Simulation summary

At the PET-OMAD-S (machine-learned potential) level, an In-for-Al substitution in AuAl in Cmcm (1 in 12) shows a substitutional energy of 0.63 eV.